Relaxed structures from a DFT study of Mo substituting for Al at the coincidence interface of Al3Sc(111) with Ru(0001)

They can include metastable forms and reference structures, such as a clean host or a free molecule. Learned potentials proposed many of the starting structures, and made any amorphous part.

A periodic cell (Al53MoRu52Sc18), relaxed in r2SCAN with the first 25 atoms held:
124
Lattice="8.6688 5.0049 0 -8.6688 5.0049 0 0 0 22.5399" pbc="T T T"
Ru -1.45 5.388 18.533
Ru 0.716 7.213 18.533
Ru -1.947 8.177 18.533
Ru -0.723 2.644 18.589
Ru -3.371 3.463 18.593
Ru 3.981 3.914 18.589
Ru -5.94 4.21 18.589
Ru 1.167 4.574 18.629
Ru 6.015 5.798 18.593
Ru -3.961 6.318 18.629
Ru 3.344 6.512 18.593
Ru 0.113 9.886 18.629
Ru 1.996 1.921 18.665
Al 3.461 2.65 20.705
Al -2.259 2.723 20.696
Al 0.632 2.825 20.705
Al 4.818 5.204 20.696
Al -6.774 5.293 20.705
Al 3.428 7.845 20.696
Al -0.73 5.262 20.84
Al -2.417 7.616 20.84
Al 0.465 7.9 20.84
Sc -3.724 5.145 20.895
Sc 7.648 5.263 20.895
Sc 2.064 5.365 20.895
Al 0.563 1.144 0.637
Al 2.012 3.631 0.644
Al -5.221 6.142 0.64
Al -3.765 3.618 0.678
Sc -0.869 3.622 0.656
Sc 4.876 3.64 0.658
Al -2.309 6.13 0.675
Al 6.321 6.148 0.668
Al 0.561 6.166 0.672
Al 3.465 6.161 0.661
Al -0.902 8.629 0.68
Sc 2.017 8.668 0.653
Al -0.876 2.013 3.031
Sc 2.013 2.007 3.013
Al -5.215 4.508 3.027
Al -2.31 4.499 3.037
Al 0.569 4.505 3.023
Al 3.461 4.505 3.028
Al 6.342 4.505 3.037
Al -3.766 7.011 3.025
Sc -0.874 7.009 3.024
Al 2.013 7.024 3.032
Sc 4.9 7.008 3.019
Al 0.57 9.515 3.025
Al -2.315 2.882 5.385
Al 0.575 2.887 5.399
Al 3.459 2.876 5.402
Al -6.652 5.372 5.384
Sc -3.766 5.376 5.398
Al -0.872 5.359 5.384
Sc 2.018 5.374 5.391
Al 4.91 5.385 5.393
Sc 7.802 5.388 5.412
Al -2.313 7.881 5.373
Al 0.581 7.881 5.383
Al 3.462 7.87 5.387
Al -3.793 3.743 7.725
Sc 4.979 3.724 7.732
Al 0.604 6.218 7.737
Sc 1.994 8.737 7.742
Al 0.587 1.274 7.775
Sc -0.893 3.764 7.771
Al 2.094 3.802 7.846
Al -5.184 6.208 7.76
Al -2.317 6.231 7.768
Al 3.493 6.2 7.807
Al 6.383 6.267 7.751
Al -0.845 8.77 7.777
Sc 2.098 2.079 10.098
Sc -3.68 2.224 10.072
Mo 3.706 4.586 10.128
Al 2.115 6.795 10.08
Sc -0.79 7.049 10.065
Al 0.804 4.551 10.216
Al 6.484 4.721 10.185
Al -2.553 4.797 10.248
Al -0.784 2.369 10.269
Al -5.535 4.426 10.269
Al -3.684 7.271 10.265
Al 0.467 9.655 10.255
Ru -1.154 1.03 12.294
Ru 0.831 3.04 12.344
Ru 2.776 5.011 12.315
Ru 0.21 5.771 12.337
Ru -2.433 6.468 12.324
Ru -0.488 8.448 12.333
Ru 3.549 2.294 12.358
Ru -1.803 3.733 12.367
Ru 5.497 4.177 12.387
Ru -4.349 4.582 12.371
Ru -7.051 5.358 12.358
Ru 2.259 7.699 12.363
Ru 4.843 6.792 12.484
Ru 1.992 1.909 14.447
Ru -0.682 2.614 14.442
Ru -5.973 4.223 14.443
Ru -1.349 5.335 14.422
Ru -4.019 6.165 14.442
Ru 0.666 7.294 14.412
Ru -2.004 8.047 14.434
Ru 0.024 9.976 14.432
Ru -3.328 3.428 14.465
Ru 3.937 3.828 14.453
Ru 1.289 4.575 14.46
Ru 6.018 5.717 14.463
Ru 3.285 6.511 14.484
Ru -1.077 1.097 16.52
Ru 3.529 2.311 16.531
Ru 0.863 3.035 16.527
Ru -1.786 3.812 16.514
Ru 5.537 4.223 16.513
Ru -4.437 4.648 16.516
Ru 2.825 4.97 16.525
Ru -7.092 5.377 16.518
Ru 0.184 5.744 16.48
Ru -2.459 6.553 16.479
Ru 4.884 6.902 16.511
Ru 2.224 7.692 16.519
Ru -0.418 8.443 16.476

A periodic cell (Al53MoRu52Sc18), relaxed in r2SCAN with the first 25 atoms held:
124
Lattice="8.6688 5.0049 0 -8.6688 5.0049 0 0 0 22.5399" pbc="T T T"
Ru -1.45 5.388 18.533
Ru 0.716 7.213 18.533
Ru -1.947 8.177 18.533
Ru -0.723 2.644 18.589
Ru -3.371 3.463 18.593
Ru 3.981 3.914 18.589
Ru -5.94 4.21 18.589
Ru 1.167 4.574 18.629
Ru 6.015 5.798 18.593
Ru -3.961 6.318 18.629
Ru 3.344 6.512 18.593
Ru 0.113 9.886 18.629
Ru 1.996 1.921 18.665
Al 3.461 2.65 20.705
Al -2.259 2.723 20.696
Al 0.632 2.825 20.705
Al 4.818 5.204 20.696
Al -6.774 5.293 20.705
Al 3.428 7.845 20.696
Al -0.73 5.262 20.84
Al -2.417 7.616 20.84
Al 0.465 7.9 20.84
Sc -3.724 5.145 20.895
Sc 7.648 5.263 20.895
Sc 2.064 5.365 20.895
Al 0.594 1.099 0.634
Al 2.044 3.587 0.637
Al -5.192 6.098 0.644
Al -3.733 3.575 0.667
Sc -0.838 3.577 0.654
Sc 4.907 3.595 0.654
Al -2.275 6.087 0.671
Al 0.589 6.124 0.676
Al 3.498 6.116 0.659
Al 6.352 6.106 0.675
Al -0.871 8.589 0.678
Sc 2.05 8.621 0.654
Al -0.824 1.939 3.021
Sc 2.064 1.931 3.005
Al -5.162 4.437 3.024
Al -2.257 4.431 3.034
Al 0.622 4.432 3.022
Al 3.513 4.432 3.022
Al 6.388 4.432 3.033
Al -3.716 6.941 3.02
Sc -0.822 6.937 3.026
Al 2.066 6.947 3.032
Sc 4.953 6.938 3.017
Al 0.62 9.441 3.019
Al -2.234 2.786 5.38
Al 0.642 2.777 5.387
Al 3.541 2.774 5.382
Al -6.58 5.277 5.384
Sc -3.681 5.287 5.392
Al -0.788 5.268 5.388
Sc 2.099 5.264 5.391
Al 4.981 5.282 5.391
Sc 7.868 5.282 5.387
Al -2.249 7.79 5.377
Al 0.652 7.768 5.388
Al 3.544 7.771 5.39
Al -3.674 3.645 7.73
Sc 5.04 3.616 7.744
Al -2.214 6.133 7.743
Al 6.465 6.138 7.723
Al -0.771 8.646 7.737
Sc 2.099 8.611 7.725
Al 0.64 1.118 7.772
Sc -0.79 3.648 7.768
Al 2.136 3.616 7.759
Al -5.097 6.091 7.769
Al 0.758 6.099 7.806
Al 3.567 6.114 7.813
Sc 2.126 1.926 10.091
Sc -0.702 6.944 10.053
Sc 5.155 7.002 10.06
Al -5.307 4.285 10.151
Al 3.757 4.441 10.205
Al 0.868 4.522 10.232
Al 6.728 4.573 10.211
Al -2.432 4.674 10.218
Mo 2.24 6.787 10.155
Al 0.754 9.332 10.228
Al -0.698 2.317 10.299
Al -3.668 7.082 10.256
Ru -1.204 1.075 12.341
Ru 3.542 2.366 12.341
Ru 0.839 3.041 12.336
Ru 5.468 4.247 12.334
Ru 0.175 5.755 12.35
Ru -2.436 6.484 12.335
Ru 2.153 7.781 12.333
Ru -0.509 8.489 12.315
Ru -1.807 3.743 12.401
Ru -4.366 4.613 12.358
Ru 2.755 5.029 12.368
Ru -7.083 5.377 12.351
Ru 4.782 6.913 12.489
Ru 3.95 3.856 14.45
Ru 1.271 4.58 14.447
Ru -1.367 5.356 14.436
Ru -4.029 6.191 14.438
Ru 0.639 7.307 14.421
Ru -2.033 8.086 14.411
Ru 0.017 9.996 14.43
Ru 1.986 1.925 14.451
Ru -0.674 2.636 14.452
Ru -3.354 3.448 14.472
Ru -5.986 4.261 14.459
Ru 5.969 5.748 14.456
Ru 3.262 6.537 14.487
Ru -1.091 1.108 16.515
Ru 3.527 2.326 16.525
Ru 0.863 3.045 16.526
Ru -1.793 3.82 16.516
Ru 5.531 4.238 16.513
Ru -4.444 4.665 16.525
Ru 2.817 4.978 16.524
Ru -7.1 5.392 16.525
Ru 0.178 5.748 16.483
Ru -2.467 6.575 16.477
Ru 4.869 6.918 16.516
Ru 2.211 7.707 16.516
Ru -0.434 8.457 16.473

A periodic cell (Al53MoRu52Sc18), relaxed in r2SCAN with the first 25 atoms held:
124
Lattice="8.6688 5.0049 0 -8.6688 5.0049 0 0 0 22.5399" pbc="T T T"
Ru -1.45 5.388 18.533
Ru 0.716 7.213 18.533
Ru -1.947 8.177 18.533
Ru -0.723 2.644 18.589
Ru -3.371 3.463 18.593
Ru 3.981 3.914 18.589
Ru -5.94 4.21 18.589
Ru 1.167 4.574 18.629
Ru 6.015 5.798 18.593
Ru -3.961 6.318 18.629
Ru 3.344 6.512 18.593
Ru 0.113 9.886 18.629
Ru 1.996 1.921 18.665
Al 3.461 2.65 20.705
Al -2.259 2.723 20.696
Al 0.632 2.825 20.705
Al 4.818 5.204 20.696
Al -6.774 5.293 20.705
Al 3.428 7.845 20.696
Al -0.73 5.262 20.84
Al -2.417 7.616 20.84
Al 0.465 7.9 20.84
Sc -3.724 5.145 20.895
Sc 7.648 5.263 20.895
Sc 2.064 5.365 20.895
Al 0.544 1.096 0.646
Al 1.995 3.583 0.645
Al -5.242 6.092 0.642
Al -3.784 3.573 0.673
Sc -0.887 3.578 0.664
Sc 4.858 3.59 0.656
Al -2.326 6.086 0.678
Al 0.545 6.119 0.679
Al 3.453 6.113 0.673
Al 6.305 6.101 0.672
Al -0.92 8.585 0.679
Sc 1.996 8.616 0.663
Al -0.901 1.927 3.028
Sc 1.982 1.92 3.017
Al -5.24 4.43 3.029
Al 0.537 4.427 3.042
Al 3.439 4.423 3.029
Al 6.312 4.426 3.042
Al -3.797 6.932 3.028
Sc -0.907 6.931 3.031
Sc 4.88 6.937 3.028
Al 0.538 9.428 3.036
Al -2.333 4.429 3.05
Al 1.982 6.946 3.053
Al -2.34 2.786 5.391
Al 0.54 2.766 5.397
Al 3.435 2.759 5.405
Al -6.697 5.242 5.392
Sc 2.011 5.249 5.389
Sc -3.807 5.268 5.4
Al 4.884 5.267 5.409
Sc 7.76 5.276 5.407
Al -2.361 7.775 5.38
Al 3.433 7.761 5.397
Al -0.87 5.301 5.473
Al 0.524 7.705 5.477
Al -2.27 6.119 7.726
Al -0.857 8.514 7.734
Al 0.522 1.1 7.775
Al -3.822 3.596 7.768
Sc -0.935 3.607 7.773
Sc 4.926 3.595 7.76
Al 1.99 3.667 7.791
Mo 0.58 6.047 7.812
Al -5.217 6.079 7.764
Al 3.382 6.061 7.794
Al 6.334 6.114 7.763
Sc 1.983 8.592 7.764
Sc 2.016 1.912 10.086
Al 1.974 6.679 10.119
Sc -0.884 6.924 10.071
Sc 4.918 6.937 10.114
Al -5.479 4.29 10.244
Al 3.695 4.276 10.234
Al 0.613 4.469 10.184
Al 6.577 4.548 10.168
Al -2.586 4.582 10.2
Al -3.779 6.933 10.236
Al -0.839 2.224 10.259
Al 0.549 9.454 10.253
Ru -1.164 1.042 12.339
Ru 3.545 2.362 12.338
Ru 0.85 3.051 12.309
Ru 2.817 5.089 12.334
Ru -7.055 5.369 12.338
Ru 0.237 5.797 12.34
Ru -2.43 6.491 12.334
Ru 2.27 7.738 12.345
Ru -0.481 8.466 12.331
Ru -1.763 3.776 12.366
Ru 5.49 4.248 12.36
Ru -4.335 4.619 12.35
Ru 4.89 6.922 12.552
Ru 1.995 1.922 14.437
Ru -0.655 2.638 14.437
Ru 3.955 3.863 14.442
Ru -5.966 4.253 14.443
Ru 1.302 4.583 14.434
Ru -8.63 4.988 14.435
Ru -1.328 5.368 14.42
Ru -4.015 6.194 14.437
Ru 0.676 7.322 14.413
Ru -2.019 8.079 14.416
Ru -3.315 3.481 14.487
Ru 6.011 5.736 14.485
Ru 3.297 6.546 14.482
Ru -1.069 1.111 16.521
Ru 3.533 2.33 16.522
Ru 0.874 3.047 16.522
Ru -1.77 3.829 16.516
Ru 5.536 4.23 16.517
Ru -4.438 4.673 16.523
Ru 2.829 4.982 16.52
Ru -7.085 5.391 16.522
Ru 0.198 5.753 16.474
Ru -2.454 6.572 16.474
Ru 4.885 6.924 16.516
Ru 2.226 7.711 16.517
Ru -0.42 8.455 16.472

A periodic cell (Al53MoRu52Sc18), relaxed in r2SCAN with the first 25 atoms held:
124
Lattice="8.6688 5.0049 0 -8.6688 5.0049 0 0 0 22.5399" pbc="T T T"
Ru -1.45 5.388 18.533
Ru 0.716 7.213 18.533
Ru -1.947 8.177 18.533
Ru -0.723 2.644 18.589
Ru -3.371 3.463 18.593
Ru 3.981 3.914 18.589
Ru -5.94 4.21 18.589
Ru 1.167 4.574 18.629
Ru 6.015 5.798 18.593
Ru -3.961 6.318 18.629
Ru 3.344 6.512 18.593
Ru 0.113 9.886 18.629
Ru 1.996 1.921 18.665
Al 3.461 2.65 20.705
Al -2.259 2.723 20.696
Al 0.632 2.825 20.705
Al 4.818 5.204 20.696
Al -6.774 5.293 20.705
Al 3.428 7.845 20.696
Al -0.73 5.262 20.84
Al -2.417 7.616 20.84
Al 0.465 7.9 20.84
Sc -3.724 5.145 20.895
Sc 7.648 5.263 20.895
Sc 2.064 5.365 20.895
Al 0.548 1.085 0.644
Al 1.996 3.576 0.639
Al -5.241 6.084 0.644
Al -3.78 3.559 0.669
Sc -0.889 3.56 0.662
Sc 4.858 3.58 0.656
Al -2.317 6.076 0.679
Al 0.549 6.107 0.68
Al 3.454 6.1 0.673
Al 6.305 6.087 0.672
Al -0.916 8.574 0.678
Sc 2.008 8.605 0.661
Al -0.905 1.914 3.036
Sc 1.984 1.909 3.015
Al -5.24 4.404 3.041
Al 0.551 4.412 3.023
Al 3.437 4.41 3.03
Al 6.317 4.405 3.038
Al -3.79 6.919 3.025
Sc -0.891 6.915 3.03
Al 2 6.927 3.047
Sc 4.881 6.913 3.029
Al 0.542 9.419 3.022
Al -2.333 4.4 3.051
Al 0.52 2.746 5.388
Al 3.435 2.745 5.41
Al -6.688 5.245 5.396
Al -0.9 5.239 5.382
Sc 1.991 5.231 5.404
Al 4.882 5.237 5.392
Sc 7.767 5.244 5.4
Sc -3.797 5.267 5.385
Al 0.574 7.749 5.376
Al -2.35 7.754 5.395
Al -2.412 2.757 5.49
Al 3.486 7.753 5.488
Al 3.506 6.126 7.742
Al 6.274 6.181 7.744
Al 0.514 1.089 7.772
Mo -3.831 3.607 7.832
Sc -0.887 3.617 7.764
Al 2.03 3.603 7.779
Sc 4.922 3.583 7.763
Al -5.202 6.001 7.797
Al -2.418 6.016 7.773
Al 0.552 6.062 7.755
Sc 1.938 8.55 7.772
Al -0.906 8.618 7.75
Sc 1.971 1.915 10.095
Al -2.624 4.512 10.138
Sc -0.912 6.926 10.058
Sc 4.861 6.88 10.123
Al -0.897 2.216 10.24
Al -5.401 4.269 10.164
Al 3.618 4.264 10.204
Al 0.528 4.411 10.247
Al 6.588 4.556 10.169
Al 1.95 6.648 10.204
Al -3.804 6.937 10.244
Al 0.594 9.398 10.256
Ru -1.168 1.047 12.334
Ru 3.532 2.366 12.341
Ru 0.839 3.042 12.345
Ru 5.473 4.249 12.344
Ru -4.363 4.642 12.35
Ru 2.824 5.096 12.34
Ru -7.057 5.368 12.337
Ru 0.249 5.812 12.325
Ru -2.431 6.483 12.309
Ru -0.495 8.466 12.32
Ru -1.766 3.796 12.354
Ru 2.286 7.755 12.365
Ru 4.886 6.926 12.556
Ru -0.671 2.643 14.44
Ru 3.952 3.867 14.442
Ru -5.965 4.263 14.449
Ru 1.302 4.591 14.436
Ru -8.633 4.992 14.429
Ru -1.327 5.375 14.415
Ru -4.016 6.198 14.439
Ru 0.672 7.329 14.416
Ru -2.024 8.083 14.407
Ru 1.992 1.924 14.453
Ru -3.315 3.5 14.48
Ru 6.011 5.732 14.481
Ru 3.294 6.546 14.485
Ru -1.071 1.112 16.52
Ru 3.534 2.333 16.524
Ru 0.87 3.053 16.523
Ru -1.773 3.836 16.515
Ru 5.535 4.231 16.516
Ru -4.437 4.678 16.525
Ru 2.828 4.984 16.522
Ru -7.089 5.392 16.524
Ru 0.197 5.757 16.473
Ru -2.451 6.574 16.472
Ru 4.888 6.929 16.512
Ru 2.225 7.714 16.518
Ru -0.424 8.458 16.472

A periodic cell (Al53MoRu52Sc18), relaxed in r2SCAN with the first 25 atoms held:
124
Lattice="8.6688 5.0049 0 -8.6688 5.0049 0 0 0 22.5399" pbc="T T T"
Ru -1.45 5.388 18.533
Ru 0.716 7.213 18.533
Ru -1.947 8.177 18.533
Ru -0.723 2.644 18.589
Ru -3.371 3.463 18.593
Ru 3.981 3.914 18.589
Ru -5.94 4.21 18.589
Ru 1.167 4.574 18.629
Ru 6.015 5.798 18.593
Ru -3.961 6.318 18.629
Ru 3.344 6.512 18.593
Ru 0.113 9.886 18.629
Ru 1.996 1.921 18.665
Al 3.461 2.65 20.705
Al -2.259 2.723 20.696
Al 0.632 2.825 20.705
Al 4.818 5.204 20.696
Al -6.774 5.293 20.705
Al 3.428 7.845 20.696
Al -0.73 5.262 20.84
Al -2.417 7.616 20.84
Al 0.465 7.9 20.84
Sc -3.724 5.145 20.895
Sc 7.648 5.263 20.895
Sc 2.064 5.365 20.895
Al 0.549 1.091 0.643
Al 1.996 3.581 0.643
Al -5.239 6.088 0.642
Al -3.782 3.567 0.674
Sc -0.883 3.565 0.663
Sc 4.857 3.583 0.656
Al -2.321 6.077 0.679
Al 0.548 6.111 0.68
Al 3.45 6.105 0.672
Al 6.302 6.093 0.674
Al -0.918 8.575 0.682
Sc 2.002 8.614 0.663
Al -0.896 1.923 3.043
Sc 1.988 1.914 3.017
Al -5.248 4.422 3.039
Al -2.341 4.414 3.035
Al 0.547 4.405 3.039
Al 3.434 4.415 3.034
Al 6.306 4.408 3.038
Al -3.795 6.92 3.028
Sc -0.898 6.912 3.034
Al 1.988 6.926 3.037
Sc 4.874 6.926 3.031
Al 0.549 9.424 3.04
Al 3.433 2.746 5.394
Al -2.366 2.75 5.401
Al -0.901 5.223 5.381
Sc 7.74 5.243 5.388
Sc -3.797 5.252 5.398
Sc 1.991 5.251 5.405
Al 4.87 5.251 5.412
Al 0.543 7.745 5.389
Al -2.358 7.755 5.4
Al 3.41 7.765 5.391
Al 0.553 2.697 5.489
Al -6.732 5.287 5.491
Al 1.947 3.491 7.748
Al -5.353 6.069 7.738
Mo 0.495 1.075 7.806
Al -3.851 3.578 7.77
Sc -0.97 3.638 7.769
Sc 4.894 3.574 7.761
Al 0.54 6.046 7.762
Al 3.425 6.023 7.78
Al -2.415 6.082 7.753
Al 6.393 6.101 7.799
Sc 1.96 8.502 7.772
Al -0.882 8.677 7.774
Sc 1.982 1.928 10.107
Al -0.851 2.067 10.123
Sc -0.931 6.906 10.054
Sc 4.82 6.918 10.118
Al 3.619 4.259 10.213
Al -2.6 4.544 10.178
Al 6.491 4.516 10.168
Al 1.926 6.635 10.209
Al -3.825 6.906 10.241
Al 0.463 9.56 10.178
Al -5.541 4.287 10.258
Al 0.485 4.394 10.261
Ru -1.172 1.056 12.325
Ru 0.84 3.041 12.349
Ru -1.746 3.769 12.342
Ru -4.329 4.628 12.323
Ru 2.826 5.093 12.35
Ru -7.065 5.362 12.334
Ru 0.251 5.82 12.324
Ru -2.428 6.511 12.315
Ru -0.485 8.475 12.293
Ru 3.546 2.369 12.357
Ru 5.471 4.253 12.376
Ru 2.292 7.742 12.372
Ru 4.897 6.927 12.557
Ru 1.998 1.916 14.447
Ru -0.667 2.639 14.441
Ru -5.963 4.261 14.446
Ru 1.303 4.593 14.438
Ru -8.638 4.989 14.424
Ru -1.329 5.367 14.408
Ru -4.012 6.193 14.437
Ru 0.673 7.331 14.411
Ru -2.01 8.084 14.408
Ru -3.307 3.497 14.475
Ru 3.953 3.865 14.453
Ru 6.01 5.734 14.493
Ru 3.299 6.547 14.487
Ru -1.069 1.111 16.521
Ru 3.534 2.329 16.524
Ru 0.872 3.049 16.522
Ru -1.772 3.834 16.515
Ru 5.537 4.229 16.519
Ru -4.434 4.675 16.522
Ru 2.827 4.984 16.525
Ru -7.09 5.389 16.521
Ru 0.194 5.758 16.47
Ru -2.449 6.572 16.469
Ru 4.889 6.931 16.515
Ru 2.225 7.714 16.517
Ru -0.419 8.458 16.47

A periodic cell (Al53MoRu52Sc18), relaxed in r2SCAN with the first 25 atoms held:
124
Lattice="8.6688 5.0049 0 -8.6688 5.0049 0 0 0 22.5399" pbc="T T T"
Ru -1.45 5.388 18.533
Ru 0.716 7.213 18.533
Ru -1.947 8.177 18.533
Ru -0.723 2.644 18.589
Ru -3.371 3.463 18.593
Ru 3.981 3.914 18.589
Ru -5.94 4.21 18.589
Ru 1.167 4.574 18.629
Ru 6.015 5.798 18.593
Ru -3.961 6.318 18.629
Ru 3.344 6.512 18.593
Ru 0.113 9.886 18.629
Ru 1.996 1.921 18.665
Al 3.461 2.65 20.705
Al -2.259 2.723 20.696
Al 0.632 2.825 20.705
Al 4.818 5.204 20.696
Al -6.774 5.293 20.705
Al 3.428 7.845 20.696
Al -0.73 5.262 20.84
Al -2.417 7.616 20.84
Al 0.465 7.9 20.84
Sc -3.724 5.145 20.895
Sc 7.648 5.263 20.895
Sc 2.064 5.365 20.895
Al 0.553 1.095 0.641
Al 2 3.584 0.641
Al -5.234 6.09 0.642
Al -3.778 3.567 0.668
Sc -0.882 3.572 0.654
Sc 4.862 3.589 0.66
Al -2.319 6.082 0.677
Al 0.55 6.117 0.676
Al 3.454 6.11 0.669
Al 6.306 6.098 0.67
Al -0.915 8.582 0.677
Sc 2.004 8.616 0.654
Al -0.895 1.93 3.025
Sc 1.997 1.921 3.013
Al -5.234 4.424 3.027
Al -2.333 4.418 3.034
Al 0.547 4.422 3.024
Al 3.439 4.421 3.03
Al 6.319 4.42 3.038
Al -3.787 6.925 3.027
Sc -0.898 6.927 3.027
Al 1.993 6.941 3.035
Sc 4.881 6.926 3.023
Al 0.552 9.432 3.025
Al -2.345 2.762 5.39
Al 0.54 2.766 5.379
Al 3.439 2.752 5.407
Al -6.672 5.258 5.397
Sc -3.794 5.254 5.4
Al -0.91 5.256 5.382
Sc 1.985 5.26 5.396
Al 4.887 5.261 5.396
Sc 7.779 5.27 5.397
Al -2.343 7.76 5.396
Al 0.559 7.769 5.375
Al 3.43 7.763 5.393
Al 0.539 1.106 7.748
Sc -0.918 3.62 7.742
Al 2 3.615 7.748
Al 0.537 6.077 7.733
Al -0.881 8.634 7.735
Al -3.823 3.589 7.763
Sc 4.926 3.619 7.753
Al -2.425 6.099 7.827
Al 3.441 6.071 7.77
Al 6.342 6.131 7.773
Sc 1.963 8.557 7.758
Al -5.183 6.088 7.865
Sc -0.865 6.945 10.032
Sc 1.932 1.949 10.073
Sc 4.856 6.963 10.109
Al -0.916 2.22 10.225
Al 3.656 4.287 10.189
Al 0.533 4.431 10.237
Al -5.421 4.457 10.172
Al 6.522 4.482 10.162
Al -2.613 4.616 10.169
Al 1.975 6.667 10.184
Mo -3.801 6.959 10.241
Al 0.552 9.452 10.25
Ru -1.167 1.041 12.325
Ru 3.506 2.393 12.309
Ru 0.841 3.048 12.343
Ru -4.339 4.612 12.334
Ru 2.815 5.082 12.329
Ru -7.058 5.374 12.347
Ru 0.215 5.803 12.329
Ru -2.397 6.541 12.321
Ru -0.493 8.462 12.329
Ru -1.774 3.768 12.35
Ru 5.477 4.222 12.355
Ru 2.297 7.755 12.36
Ru 4.884 6.928 12.555
Ru -0.673 2.636 14.443
Ru 3.942 3.857 14.444
Ru -5.965 4.263 14.437
Ru 1.303 4.59 14.438
Ru -8.639 4.99 14.437
Ru -1.335 5.359 14.424
Ru -4.016 6.195 14.437
Ru 0.675 7.321 14.411
Ru -2.019 8.08 14.421
Ru 1.993 1.916 14.455
Ru -3.313 3.492 14.482
Ru 6.013 5.739 14.482
Ru 3.29 6.536 14.479
Ru -1.072 1.109 16.523
Ru 3.534 2.33 16.523
Ru 0.868 3.052 16.523
Ru -1.777 3.832 16.521
Ru 5.532 4.234 16.518
Ru -4.439 4.673 16.526
Ru 2.826 4.98 16.524
Ru -7.087 5.387 16.527
Ru 0.197 5.756 16.475
Ru -2.455 6.569 16.474
Ru 4.886 6.924 16.511
Ru 2.226 7.71 16.512
Ru -0.419 8.453 16.473

A slab (Al53MoRu52Sc18), relaxed in r2SCAN with the first 25 atoms held:
124
Lattice="8.6688 5.0049 0 -8.6688 5.0049 0 0 0 33.41" pbc="T T F"
Ru -1.451 5.388 12.631
Ru 0.715 7.212 12.631
Ru -1.948 8.176 12.631
Ru -0.724 2.643 12.686
Ru -3.372 3.462 12.69
Ru 3.98 3.913 12.686
Ru -5.941 4.21 12.686
Ru 1.166 4.573 12.726
Ru 6.014 5.797 12.69
Ru -3.962 6.317 12.726
Ru 3.343 6.512 12.69
Ru 0.112 9.886 12.726
Ru 1.995 1.92 12.762
Al 3.46 2.649 14.802
Al -2.259 2.723 14.794
Al 0.631 2.825 14.802
Al 4.817 5.203 14.794
Al -6.775 5.292 14.802
Al 3.427 7.845 14.794
Al -0.731 5.261 14.937
Al -2.418 7.616 14.937
Al 0.465 7.899 14.937
Sc -3.725 5.145 14.993
Sc 7.647 5.262 14.993
Sc 2.063 5.365 14.993
Ru -1.111 1.146 6.503
Ru 3.548 2.309 6.502
Ru 0.882 3.064 6.501
Ru -1.789 3.835 6.504
Ru 5.547 4.231 6.504
Ru -4.45 4.615 6.504
Ru 2.883 4.992 6.504
Ru -7.11 5.383 6.5
Ru 0.207 5.763 6.5
Ru -2.446 6.548 6.5
Ru 4.885 6.921 6.505
Ru 2.226 7.691 6.505
Ru -0.44 8.454 6.5
Ru 1.996 1.917 8.514
Ru -0.673 2.674 8.518
Ru -3.346 3.463 8.524
Ru 3.986 3.85 8.519
Ru -5.994 4.233 8.517
Ru 1.317 4.597 8.515
Ru -1.354 5.377 8.508
Ru 6.005 5.769 8.523
Ru -4.012 6.17 8.516
Ru 3.328 6.527 8.523
Ru 0.674 7.296 8.508
Ru -2.001 8.094 8.508
Ru 0.014 10 8.515
Ru -1.085 1.122 10.612
Ru 3.532 2.323 10.616
Ru 0.874 3.05 10.616
Ru -1.797 3.833 10.609
Ru 5.548 4.247 10.609
Ru -4.445 4.656 10.614
Ru 2.842 4.984 10.614
Ru -7.094 5.39 10.616
Ru 0.193 5.745 10.581
Ru -2.46 6.573 10.581
Ru 4.883 6.925 10.595
Ru 2.233 7.689 10.608
Ru -0.418 8.456 10.58
Al 0.55 1.095 17.283
Al -3.779 3.569 17.307
Sc -0.88 3.576 17.301
Al 1.998 3.581 17.284
Sc 4.859 3.589 17.294
Al -5.237 6.092 17.282
Al -2.321 6.085 17.315
Al 0.548 6.117 17.319
Al 3.454 6.113 17.31
Al 6.308 6.099 17.309
Al -0.918 8.581 17.315
Sc 2 8.615 17.301
Al -0.895 1.925 19.663
Sc 1.989 1.916 19.652
Al -5.232 4.426 19.664
Al -2.324 4.427 19.684
Al 0.543 4.429 19.681
Al 3.437 4.426 19.668
Al 6.314 4.422 19.677
Al -3.791 6.93 19.665
Sc -0.904 6.932 19.664
Al 1.986 6.947 19.696
Sc 4.887 6.936 19.659
Al 0.544 9.425 19.668
Al -2.322 2.776 22.024
Al 0.554 2.751 22.026
Al 3.439 2.754 22.036
Al -6.683 5.238 22.021
Sc -3.791 5.265 22.029
Sc 2.003 5.255 22.043
Al 4.889 5.261 22.041
Sc 7.77 5.265 22.029
Al -2.345 7.765 22.026
Al 3.448 7.762 22.032
Al -0.867 5.304 22.113
Al 0.524 7.715 22.112
Al 0.531 1.065 24.428
Al -3.772 3.618 24.426
Sc -0.891 3.571 24.389
Sc 4.897 3.583 24.365
Al 1.981 3.671 24.438
Al -5.175 6.079 24.418
Al -2.266 6.099 24.404
Mo 0.552 6.094 24.445
Al 3.363 6.067 24.439
Al 6.369 6.053 24.418
Al -0.861 8.534 24.405
Sc 2.017 8.604 24.39
Sc 2.032 1.889 26.705
Sc 4.93 6.914 26.703
Al 0.644 4.416 26.759
Al 3.468 4.41 26.849
Al 6.395 4.45 26.824
Al -3.773 6.861 26.827
Sc -0.862 6.909 26.755
Al 2.052 6.851 26.758
Al -0.845 1.902 26.885
Al -5.189 4.393 26.887
Al -2.374 4.427 26.92
Al 0.532 9.461 26.915
